r2SCAN+rVV10 gives isolated Ga atom on defective free-standing ML 1T-ZrS2 (one V_S, upper S sublayer) (at the energy maximum along the penetration reaction coordinate) (remark: the spin state depends on the k-mesh) a site-projected moment of Ga (Hirshfeld scheme) of 0.00 Bohr magnetons and a M_tot of 1 Bohr magnetons.
RPBE + Boltzmann transport predicts that L12 NbZn3 (Pm-3m, cubic) (remark: the same calculation in r2SCAN missed its lab check) has a phonon-limited electron mean free path at 295 K, calculated as ρλ divided by the phonon-limited resistivity of 12.4 nm and a current-weighted electron MFP at 295 K of 13.2 nm.
PBEsol gives a 4-atom Ti cluster on α-cristobalite SiO2(101) with 4.9 F per nm² (lowest form found, unreacted with the surface) (remark: the same calculation in r2SCAN+rVV10 missed its lab check; may include a change of the surface itself; rests on an intact structure that is metastable against reacting with the surface; a cluster changed between flat and heaped in this method; its magnetic state differs between methods; the flat form isn't level) a binding energy per atom relative to isolated adatoms (positive = bound) of 3.23 eV, an adatom detachment energy (one atom, final state an isolated adatom) of 4.54 eV, an energy per metal atom referenced to the bulk phase of the metal of 2.36 eV, a binding energy per atom relative to free atoms (positive = bound) of 3.46 eV and an energy required to break up into separate 2- and 2-atom clusters on the surface of 3.20 eV.
r2SCAN gives a Zn atom (bonded to 5 O; 3.68 Å from the defect) at an O vacancy (charge 0; the missing O was bonded to 4 In; nearest metals In at 1.8 Å, In at 2.0 Å, In at 2.8 Å, In at 2.8 Å and In at 3.7 Å) in a-In-Zn-O (cation ratio In:Zn = 5:1) (remark: not checked against measurements; a learned potential made the glass; the structure isn't a minimum in HSE06; it may ionize in a larger cell; includes a lasting rearrangement of the glass; with the core hole its sign may differ) a Zn 1s XPS binding energy shift (initial-state approximation) referenced to the mean of all Zn sites in the defect-free film of 0.32 eV and a change in the atom's initial-state Zn 1s binding energy on introducing the defect of 0.17 eV.
r2SCAN predicts that B on C's site at the threading edge (a-type) dislocation in SiC (P63mc) (4H polytype, Burgers vector 1/3⟨11-20⟩, line along [0001], glide plane (1-100), lowest core structure found, one defect per 10.1 Å of line) (remark: not checked against measurements) has a core-site defect level (+1/0) above bulk E_v of 0.95 eV and a (0/-1) transition level above the bulk valence band maximum for the defect in bulk material of 0.35 eV.
r2SCAN+rVV10 gives t-phase ZrO2 (P42/nmc) with 6.25% Gd (cation-site basis) and 1.56% compensating O vacancies (O-site basis) (ε_xx = ε_yy = +2% referred to the polar phase's (111) plane, this phase's own lowest-energy orientation, one SQS realization, Zr30Gd2O63) (remark: the tetragonal cell is distorted, and is tetragonal only on average) an ECN(Gd) of 7.6, an average length of bonds to Gd of 2.359 Å, an ECN(Zr) of 6.4, an average length of bonds to Zr of 2.149 Å, an ECN(O) of 3.3 and an average length of bonds to O of 2.158 Å.
transition-state theory on r2SCAN+rVV10 gives one CO2 molecule in hydrogen-free a-SiOC containing 9 at.% carbon (Si42C10O64 cell) (single-cell bottleneck in a ring containing 9 silicon and 9 oxygen atoms, center-to-nearest-atom distance 2.43 Å in the pristine glass, closest approach 2.52 Å between C and O) (remark: not checked against measurements; the glass is a bond-switching model; may hold only below about 10^3 Pa; for the intact gas, which may also react with the glass; uncertain by an order of magnitude or more; a real film may be far more permeable) a common logarithm of that cell's permeation coefficient in mol/(m s Pa) for a dilute gas at 25 °C of -18.8.
B2GP-PLYP-D3(BJ)//ωB97X-D3(BJ) gives the reaction ZrCl2Br(g) → ZrCl2(g) + Br(g) (remark: not checked against measurements) a bond cleavage energy at 0 K of 4.66 eV.
RPBE ΔSCF on r2SCAN+rVV10 geometries gives a surface Mo atom (bonded to 10 Mo, and to 3 O of the adsorbate; 0.1 Å below the adsorbate-free surface's top heavy atom) beside intact adsorbed RuO4 on clean Mo(110) (adsorbate coverage of 0.89 per nm²) (remark: its lab check passed, but had no case like this; partly dissociated, with a bond stretched by over 18%; at best metastable, as a reacted form is lower) a Mo 3d5/2 core-level binding energy relative to E_F (calibrated against one experimental peak) of 228.14 eV and a Mo 3d5/2 BE shift from the substrate signal of 0.24 eV.
LAK on r2SCAN geometries gives a Ga atom (bonded to 5 O; to 4 O without the defect; 2.86 Å from the defect) at an O vacancy (charge 0; the missing O was bonded to 1 In and 2 Ga; nearest metals In at 1.6 Å, Ga at 1.7 Å, Ga at 2.9 Å, In at 3.1 Å and Zn at 3.4 Å) in amorphous oxide with a metal composition of In:Ga:Zn = 1:2:1 (remark: such values missed their lab check; a learned potential made the glass; includes a lasting rearrangement of the glass) a ⁷¹Ga quadrupole coupling C_Q (eQV_zz/h) of 22.2 MHz.
DD-RSH-CAM gives magnesium at an interstitial site in monoclinic arsenic triselenide (remark: not converged with the cell's size; a lower state may be missing; this method missed its lab check) an E(2+/0) - E_VBM of 1.55 eV and an E_CBM - E(2+/0) of 0.64 eV.
HSE06 (partly with r2SCAN force constants) + T-matrix and Boltzmann transport gives a substitutional erbium dopant in diamond cubic silicon (defect charge -1, Er in a relaxed off-site position, scattering by free carriers excluded, 1e20 defects per cm³, at 300 K within the RTA) (remark: the same calculation in r2SCAN missed its lab check on dopants that give free carriers; from a small supercell, whose images affect the defect strongly; rough, as an atom is too loosely held to be harmonic) a 50% accumulation frequency of the lattice thermal conductivity of 4.0 THz and a phonon mean free path at 50% cumulative thermal conductivity of 46 nm.
LAK on r2SCAN geometries gives an In atom (bonded to 5 O; 3.94 Å from the defect) at interstitial H (charge -1; as H on metal; nearest metals In at 1.8 Å, In at 2.0 Å, In at 2.5 Å, In at 3.3 Å and In at 3.7 Å) in amorphous In2O3 (a-In2O3) (remark: such values missed their lab check, which had only other elements; a learned potential made the glass; usually not the lowest form at this charge; the sign means little, as η is near 1) a ¹¹⁵In C_Q of 170 MHz.
r2SCAN ΔSCF on HSE06 geometries predicts that a Si atom (bonded to 2 O at 1.62 to 1.63 Å and 2 Si at 2.40 to 2.43 Å; 1.4 Å from the defect's centre; 0.1 Å into the amorphous SiO2 from the interface) at an O vacancy (charge 0; 1.4 Å into the amorphous SiO2 from the interface) in a stack of SiO2 on Si(001) (remark: atoms' shifts narrowly missed their lab check; one small model of the interface; the frozen core made Si's shifts 12% too large in test molecules) has a change in the same atom's Si 2p binding energy on introducing the defect of -0.45 eV.
B3LYP-D4/C-PCM with 12 explicit outer waters gives [Hg(C6H5N3)(OH)(H2O)]⁺ in aqueous solution (T-shaped, singlet, ligand bound by 1 ring N, protonated at ring N; ligand, in any protonation state: benzotriazole) a mean length of the bonds between Hg and the ligand's endocyclic N of 2.086 Å, a mean Hg–O(hydroxido) bond length of 2.015 Å, a mean Hg–O(water) bond distance of 2.745 Å, a no. of H-bonds donated to outer H₂O of 4 and a number of solute–outer water hydrogen bonds with the solute as acceptor of 2.
binary-encounter-Bethe (BEB) theory on Hartree-Fock orbitals with an ωB97M-V threshold gives gaseous Hf(MeCp)2Me (name: methylbis(methylcyclopentadienyl)hafnium) (remark: not checked against measurements; Hartree-Fock's electronic state may differ from DFT's) a total ionization cross section at an incident electron energy of 50 eV of 33.4 Å², a total ionization cross section at an incident electron energy of 70 eV of 35.0 Å², a total ionization cross section at an incident electron energy of 100 eV of 33.8 Å², a total ionization cross section at an incident electron energy of 200 eV of 26.5 Å², a total ionization cross section at an incident electron energy of 500 eV of 15.4 Å² and a total ionization cross section at an incident electron energy of 1000 eV of 9.31 Å².
detailed balance with unit sticking on optB88-vdW//rev-vdW-DF2 gives AlH2I(ads) on Cu(111) (remark: the same calculation in rev-vdW-DF2 missed its lab check on binding energies) a log10 of the thermal desorption rate constant k_des in s⁻¹ at 200 °C of -2.7, a log10 of the thermal desorption rate constant k_des in s⁻¹ at 300 °C of 0.6 and a log10 of the thermal desorption rate constant k_des in s⁻¹ at 400 °C of 2.9.
PBEsol ΔSCF on r2SCAN+rVV10 geometries predicts that a surface O atom (bonded to H, Zn and Ga; donating an H bond to Br; 0.5 Å below the adsorbate-free surface's top heavy atom) beside reacted HBr (split into Br (on Ga) and H (on O)) on am-InGaZnO4 with a surface OH concentration of 6.9 per nm² (adsorbate coverage of 0.86 per nm²) (remark: its lab check passed, but had no case like this; one small patch, and a learned potential made the glass; the surface is metastable, as it has a lower form; other products may be lower) has a BE(O 1s) relative to E_vac of the surface prior to adsorption (single-line experimental calibration) of 536.54 eV and an O 1s BE shift from the substrate signal of 1.90 eV.
LDA on r2SCAN geometries gives the I2 stacking fault on (0001) in zirconium (Zr) (P63/mmc, hexagonal) (remark: not checked against measurements) a planar fault energy of 180 mJ/m².
r2SCAN on r2SCAN+rVV10 geometries gives reacted NbCl5 (split into Cl3Nb (on Al and Ru) and 2 × Cl (on Al and Ru)) on clean RuAl(110) (adsorbate coverage of 1.00 per nm²) (remark: other products may be lower) a post-adsorption work function φ of 5.14 eV.
B2GP-PLYP-D3(BJ)//ωB97X-D3(BJ) gives gaseous TaO(NH2)3 (name: triamidooxotantalum) (remark: not checked against measurements) an IE_ad of 8.92 eV.
ωB97M-V//ωB97X-D3(BJ) gives the gas-phase reaction WCl5 + Si(OH)(OSiH3)3 → W(OSi(OSiH3)3)Cl4 + HCl (second reactant: a molecular model of a lone silanol; surface modeled: silica) (remark: not checked against measurements; strong spin-orbit coupling is left out) a 298 K activation enthalpy for the doublet channel measured from the separated-reactant asymptote of -20.1 kJ/mol.
r2SCAN predicts that hydrogen at an interstitial site in cubic gallium arsenide (charge +1, C3v symmetry, local vibrational mode: the highest of 2, mainly a stretch of As-H) (remark: rough, as the stretch pulls hard on its neighbours) has a harmonic frequency shift on replacing the defect's hydrogen with deuterium of -609.6 cm^-1 and a ν(H)/ν(D) (harmonic, H → D at the defect) of 1.407.
detailed balance with unit sticking on rev-vdW-DF2 gives Al(hfac)Cl2 adsorbed on Al-terminated θ-CuAl2(001) (hfac: hexafluoroacetylacetonate) (remark: this method missed its lab check on binding energies) a log10 of the thermal desorption rate constant k_des in s⁻¹ at 200 °C of -8.6, a log10 of the thermal desorption rate constant k_des in s⁻¹ at 300 °C of -3.8 and a log10 of the thermal desorption rate constant k_des in s⁻¹ at 400 °C of -0.4.